Simulation summary

LDA run on PuNTe (P4/nmm, no. 129), (001)-plane biaxial strain: +3%, cell clamped out of plane finished: density of states N(E) averaged over approximately EF ± 0.2 eV = 2.027 states/eV per atom, spin polarization near the Fermi level = 74.27 %, largest local spin magnetic moment μ_spin = 3.438 Bohr magnetons